First-principles data

formula	space group	method	remark	semilocal E_g(surface)/E_g(bulk) [%]
monoclinic ordered ZnSn0.5Si0.5N2	Pc	derived from a search for surface states (r2SCAN+rVV10)	may differ on a face or cut of like energy	63